1. C dangling bond (backed by three Si, a C adatom over a second-layer C) with added SH near the interface of SiO2 on the polar faces of 4H-SiC, 0.4 Å into the amorphous SiO2 from interface 1, the Si face, (0001), of 4H-SiC against SiO2: r²SCAN (remark: one site in one model; a lower structure may be missing; the passivant also bonds to other atoms; the defect moves or rebonds away from this site; a nearby site is lower; a lower state of another sort isn't counted; its depth differs with its charge; the same calculation in HSE06 missed its lab check) ε(+1/0) − E_VBM, 4H-SiC 1.76 eV
2. near-interfacial C DB (three back bonds to Si) with added Cl in a stack of Al2O3 on (0001)-face 4H-SiC, 1.1 Å into the 4H-SiC from interface 2, the C face, (000-1), of 4H-SiC against Al2O3: r²SCAN (remark: one site in one model; a lower structure may be missing; the passivant doesn't stay bonded at the defect; the defect moves or rebonds away from this site; its depth differs with its charge; the same calculation in HSE06 missed its lab check) ε(-1/-2) − E_VBM, 4H-SiC 1.24 eV